DFT results

monoclinic HfO₂ (space group P2₁/c, #14), O interstitial, charge -1, spin 1/2, about C1 symmetry, nucleus: O with 2 O at 2.03 to 2.30 Å and 3 Hf at 2.10 to 2.35 Å, part of the defect and with the most spin | DD-PBE0 on HSE06 geometries (remark: this charge is never the stable one) | isotropic part of the ¹⁷O hyperfine tensor -52.3 MHz | electron–nuclear dipolar coupling constant T for ¹⁷O (A∥ = A_iso + 2T) -96.7 MHz | ¹⁷O quadrupole coupling constant -8.71 MHz | net unpaired spin inside the atomic Voronoi polyhedron 0.594 electrons
alpha-quartz SiO₂ (space group P3₂21, #154), Nb dopant on a Si site, charge 0, spin 1/2, about C2 symmetry, nucleus: O with 2 Si at 1.62 Å, 3.49 Å from the atom with the most spin, mean of 2 alike | PBEsol on HSE06 geometries | isotropic part of the ¹⁷O hyperfine tensor -3.67 MHz | electron–nuclear dipolar coupling constant T for ¹⁷O (A∥ = A_iso + 2T) -0.37 MHz | ¹⁷O quadrupole coupling constant -5.12 MHz | net unpaired spin inside the atomic Voronoi polyhedron 0.006 electrons